Computed values

DFT (r2SCAN) run on trigonal CaGe2 in P-3m1 finished: Bader partial charge averaged over Ca sites = 1.38 e, Bader partial charge averaged over Ge sites = -0.69 e